According to r2SCAN+rVV10, ZrO<sub>2</sub> in the monoclinic P21/c phase, Al substituting on 6.25% of cation sites and H on 3.12% of anion sites (fully relaxed Zr<sub>30</sub>Al<sub>2</sub>O<sub>62</sub>H<sub>2</sub> supercell, one special quasi-random structure) (remark: not checked against measurements) has a mean electronic dielectric constant of 4.80.
At the r2SCAN with semicore states level, an O atom (bonded to 1 In, 1 Ga and 2 Zn at 1.88 to 2.39 Å) in In-Ga-Zn oxide (amorphous, 4:1:1 metal atomic ratio) (pristine structure from quench run 7) (remark: such values missed their lab check; a learned potential made the glass) shows a C_Q (e²qQ/h) of ¹⁷O of 2.50 MHz.
At the DFT (r2SCAN) level, a Zn atom (bonded to 4 O; 2.33 Å from the defect) at interstitial H (charge -1; as a hydroxyl; nearest metals Zn at 2.3 Å, Zn at 2.3 Å, Zn at 2.5 Å, Zn at 2.6 Å and Zn at 2.8 Å) in In-Ga-Zn oxide (amorphous, 2:1:3 metal atomic ratio) (remark: such values missed their lab check; a learned potential made the glass; metals trap two of the electrons, and in HSE06 such forms are almost never as stable as charge +1; includes a lasting rearrangement of the glass) shows a C_Q (e²qQ/h) of ⁶⁷Zn of -29.0 MHz and an asymmetry η<sub>Q</sub> of the quadrupole coupling tensor of 0.25.
According to optB88-vdW//rev-vdW-DF2, the dissociation of adsorbed H<sub>2</sub>O<sub>2</sub> into adsorbed OOH and H on PF<sub>3</sub>-precovered Rh(111) (3.0 PF<sub>3</sub> per nm²) (simulation cell of 1.01 nm² in the surface plane) (remark: not checked against measurements; an adsorbed state may be short-lived) has a ΔE<sub>r</sub> (each adsorbed species calculated separately) of -0.19 eV.